Computed values

At the B3LYP-D4/C-PCM level, the second intermediate in the aqueous cleavage of the Si-N bond of SiF3-NHSiH3 (a cluster model of silicon nitride) by water (helped by NH4⁺) (3 further explicit waters, etchant at 1 mol/L, associative path; at this point: adduct) shows a Si–N distance to the leaving group of 1.756 Å, a Si–O bond distance (new bond) of 1.680 Å and a ∠(new ligand–central atom–leaving group) of 122 °.
According to PBE0-D3(BJ), gaseous Si(NH2)3(NMe2) has a distance from the central Si to the ligand N atom of 1.720 Å, an intrinsic atomic orbital charge on the central Si of 1.53 e and a central-atom Si charge from Bader charge analysis of 3.16 e.
At the B3LYP-D4/C-PCM level, the third transition state in the aqueous cleavage of the Si-N bond of Si(NH2)2(OH)-NH2 (a cluster model of silicon nitride) by OH⁻ (3 further explicit waters, etchant at 1 mol/L, associative path; at this point: Si-N breaks) shows a Si–N distance to the leaving group of 2.443 Å and an abs(ν_imag) of 162 1/cm.
At the ωB97X-D3(BJ) level, gaseous Si(NEtMe)(OMe)2⁺ (singlet, cation of: (ethylmethylamido)dimethoxosilicon) shows a distance between the silicon and nitrogen atoms of 1.637 Å, a silicon–oxygen distance (centre to ligand) of 1.566 Å, a smallest nitrogen–silicon–oxygen angle of 118 °, a largest ∠N–Si–O of 125 ° and an O–Si–O valence angle of 117 °.
At the B3LYP-D4/C-PCM level, the second intermediate species in Si–N bond rupture through attack of OH⁻ on SiF₃-N(SiH₃)₂ (a molecular model of silicon nitride) in aqueous medium (3 further explicit waters, etchant at 1 mol/L, associative path; at this point: adduct) shows a Si–N distance to the leaving group of 1.807 Å.
At the B3LYP-D4/C-PCM level, the third transition state in the aqueous cleavage of the Si-N bond of Si(OSiH3)3-NHSiH3 (a cluster model of silicon oxynitride) by HF (3 further explicit waters, etchant at 1 mol/L, associative path; at this point: Si-N breaks) shows a Si–N distance to the leaving group of 2.462 Å and an abs(ν_imag) of 188 1/cm.
According to B3LYP-D4/C-PCM, the second intermediate in the aqueous cleavage of the Si-N bond of Si(CH3)2(NH2)-NHSiH3 (a cluster model of SiCN) by water (helped by H3PO4) (3 further explicit waters, etchant at 1 mol/L, associative path; at this point: adduct) has a Si–N distance to the leaving group of 2.084 Å, a Si–O bond distance (new bond) of 1.673 Å and a ∠(new ligand–central atom–leaving group) of 90 °.
At the B3LYP-D4/C-PCM level, the fifth transition state in the aqueous cleavage of the Si-N bond of SiF3-NHSiH3 (a cluster model of silicon nitride) by water (helped by NH3) (3 further explicit waters, etchant at 1 mol/L, associative path; at this point: Si-N breaks) shows a Si–N distance to the leaving group of 2.345 Å and an abs(ν_imag) of 153 1/cm.
According to B3LYP-D4/C-PCM, the first intermediate in the aqueous cleavage of the Si-N bond of Si(NH2)2-NH in the ring Si(NH2)2NH(SiH2NH) (a cluster model of silicon nitride) by water (3 further explicit waters, in pure water, associative path; at this point: adduct) has a Si–N distance to the leaving group of 1.879 Å, a Si–O bond distance (new bond) of 1.684 Å and a ∠(new ligand–central atom–leaving group) of 99 °.
At the B3LYP-D4/C-PCM level, the third transition state in the aqueous cleavage of the Si-N bond of Si(NHSiH3)F2-NHSiH3 (a cluster model of silicon nitride) by water (3 further explicit waters, in pure water, associative path; at this point: H transfer) shows a Si–N distance to the leaving group of 1.804 Å and an abs(ν_imag) of 630 1/cm.
At the B3LYP-D4/C-PCM level, the fourth transition state in the aqueous cleavage of the Si-N bond of SiF3-NHSiH3 (a cluster model of silicon nitride) by water (helped by ethylenediamine) (3 further explicit waters, etchant at 1 mol/L, associative path; at this point: H transfer) shows a Si–N distance to the leaving group of 1.976 Å and an abs(ν_imag) of 570 1/cm.
According to B3LYP-D4/C-PCM, the first transition state in the aqueous cleavage of the Si-N bond of Si(NH2)2F-NHSiH3 (a cluster model of silicon nitride) by water (3 further explicit waters, in pure water, associative path; at this point: Si-O forms) has a Si–N distance to the leaving group of 1.720 Å, an abs(ν_imag) of 96 1/cm, a silicon–oxygen separation along the forming bond of 2.427 Å and a ∠(incoming group···central atom–leaving group) of 82 °.
According to B3LYP-D4/C-PCM, the transition state in the aqueous cleavage of the Si-N bond of Si(NH2)3-NH2 (a cluster model of silicon nitride) by HCl (3 further explicit waters, etchant at 1 mol/L, its parts already together, direct path with no adduct; at this point: Si-Cl forms and Si-N breaks) has a Si–N distance to the leaving group of 2.799 Å, an abs(ν_imag) of 112 1/cm, a silicon–chlorine separation along the forming bond of 2.162 Å and a ∠(incoming group···central atom–leaving group) of 171 °.
At the B3LYP-D4/C-PCM level, the third intermediate in the aqueous cleavage of the Si-N bond of Si(OSiH3)(NH2)2-NHSiH3 (a cluster model of silicon oxynitride) by HF2⁻ (3 further explicit waters, etchant at 1 mol/L, associative path; at this point: adduct) shows a Si–N distance to the leaving group of 2.022 Å, a Si–F bond distance (new bond) of 1.718 Å and a ∠(new ligand–central atom–leaving group) of 178 °.
According to B3LYP-D4/C-PCM, the second intermediate in the aqueous cleavage of the Si-N bond of SiF3-N(SiH3)2 (a cluster model of silicon nitride) by HF with H3O⁺ (3 further explicit waters, etchant at 1 mol/L, its parts already together, associative path; at this point: adduct) has a Si–N distance to the leaving group of 1.948 Å.
At the B3LYP-D4/C-PCM level, the transition state of the second step of aqueous silicon–nitrogen bond cleavage by HF in the silicon nitride model compound Si(OH)₃–NH₂ (3 further explicit waters, etchant at 1 mol/L, associative path; at this point: Si-N breaks) shows a Si–N distance to the leaving group of 2.664 Å and an abs(ν_imag) of 86 1/cm.
According to B3LYP-D4/C-PCM, the third transition state in the aqueous cleavage of the Si-N bond of Si(NH2)2F-NHSiH3 (a cluster model of silicon nitride) by water (4 further explicit waters, in pure water, associative path; at this point: 2 H transfers) has a Si–N distance to the leaving group of 1.725 Å and an abs(ν_imag) of 739 1/cm.
According to B3LYP-D4/C-PCM, the second transition state in the aqueous cleavage of the Si-N bond of Si(NH2)2-NH in the ring Si(NH2)2NH(SiH2NH)2 (a cluster model of silicon nitride) by OH⁻ (3 further explicit waters, etchant at 1 mol/L, associative path; at this point: H transfer) has a Si–N distance to the leaving group of 1.763 Å and an abs(ν_imag) of 894 1/cm.
At the B3LYP-D4/C-PCM level, the third transition state of H₃PO₄ attack on the silicon nitride model cluster Si(NHSiH₃)(NH₂)₂-NH₂ in aqueous solution (Si–N cleavage pathway) (3 further explicit waters, etchant at 1 mol/L, associative path; at this point: H transfer) shows a Si–N distance to the leaving group of 1.983 Å and an abs(ν_imag) of 774 1/cm.
At the B3LYP-D4/C-PCM level, the first intermediate in the aqueous cleavage of the Si-N bond of Si(OH)2-NH in the ring Si(OH)2NH(SiH2NH)3 (a cluster model of silicon nitride) by OH⁻ (3 further explicit waters, etchant at 1 mol/L, associative path; at this point: adduct) shows a Si–N distance to the leaving group of 1.745 Å.
According to B3LYP-D4/C-PCM, the intermediate in the aqueous cleavage of the Si-N bond of Si(OH)3-NH2 (a cluster model of silicon nitride) by H3PO4 (2 further explicit waters, etchant at 1 mol/L, associative path; at this point: adduct) has a Si–N distance to the leaving group of 1.953 Å.
According to B3LYP-D4/C-PCM, the second transition state in the aqueous cleavage of the Si-N bond of Si(OH)3-N(SiH3)2 (a cluster model of silicon nitride) by H2F3⁻ (3 further explicit waters, etchant at 1 mol/L, associative path; at this point: H transfer) has a Si–N distance to the leaving group of 1.834 Å and an abs(ν_imag) of 477 1/cm.
At the B3LYP-D4/C-PCM level, the intermediate in the aqueous cleavage of the Si-N bond of Si(OH)3-NHSiF3 (a cluster model of silicon nitride) by F⁻ (3 further explicit waters, etchant at 1 mol/L, associative path; at this point: adduct) shows a Si–N distance to the leaving group of 1.755 Å, a Si–F bond distance (new bond) of 1.798 Å and a ∠(new ligand–central atom–leaving group) of 85 °.
At the B3LYP-D4/C-PCM level, TS3 (Si–N bond cleavage, Si nitride model cluster Si(NH₂)₂F-NHSiH₃, aqueous HF₂⁻ etchant) (1 further explicit water, etchant at 1 mol/L, associative path; at this point: Si-F forms) shows a Si–N distance to the leaving group of 1.766 Å, an abs(ν_imag) of 163 1/cm, a silicon–fluorine separation along the forming bond of 2.372 Å and a ∠(incoming group···central atom–leaving group) of 167 °.